| formula | symmetry | case | method | remark | result |
|---|---|---|---|---|---|
| ordered Hf0.5Zr0.5O2 | Pc, no. 7 | Al substitutional on Hf next to a La substitutional on Hf, polar orthorhombic phase, Hf and Zr in alternate (001) planes, charge -1, spin 1/2, about C1 symmetry, nucleus: Zr with 7 O at 2.06 to 2.29 Å, 3.55 Å from the atom with the most spin | DD-PBE0 on HSE06 geometries | this charge is never the stable one | ⁹¹Zr nuclear quadrupole coupling constant (NQCC) -27.7 MHz; atomic spin population (Voronoi partitioning) -0.002 electrons |
| baddeleyite (O2Zr) | - | Ga substitutional on Zr next to an O vacancy defect, charge -2, spin 1/2, on the O site with 3 Zr at a mean 2.09 Å, about C1 symmetry, nucleus: Zr with 7 O at 2.04 to 2.27 Å, 3.46 Å from the atom with the most spin | PBEsol on HSE06 geometries | not checked against measurements | ⁹¹Zr nuclear quadrupole coupling constant (NQCC) -25.8 MHz |